Formula & Space group & System & Method & Result \\
\hline
InTi4N3 & #194 & (20-23)-oriented surface & DFT-r2SCAN & surface energy σ 1.9 J m⁻² \\
ordered In0.5Ga0.5N & #33 & (100)-oriented surface, slab: large & the study of adsorption in HSE06 (starting from r²SCAN+rVV10's structures) & E_ad of H using HSE06 -1.42 eV \\
B2AsP & #122 & - & r²SCAN+rVV10 & bulk modulus 158 GPa \\
HfNiB & #62 & - & DFT-r2SCAN & average volume per atom 12 Å3/atom \\